Calculated properties

Compound & Space group & Method & Remark & Hole conductivity effective mass (directional harmonic mean) [m_0] \\
\hline
TiSiC$_{2}$ & R3m, no. 160 & r²SCAN-L & - & 1.466 \\
Al$_{5}$As$_{4}$Sb & Imm2, no. 44 & PBEsol+D3(BJ) & - & 0.337 \\
Ba$_{2}$ZrPdO$_{6}$ & Fm-3m, no. 225 & GGA-PBEsol & doubtful & 2.406 \\
ScLuTe$_{3}$ & Cmc2$_{1}$, no. 36 & r²SCAN+rVV10 & - & 0.373 \\